Simulation summary

Sc4In3AlN8 (space group Pm), Al_In^× (site 2 of 3), calculated in a cell of 32 atoms by HSE06 → calculated largest gap near EF 2.187 eV, calculated HOMO-LUMO gap 2.187 eV
Al4As3Sb (space group I-42m), P_As (site 1 of 2), sublattice concentration 1/15 by evGW@r²SCAN → calculated largest gap near EF 1.884 eV, calculated HOMO-LUMO gap 1.884 eV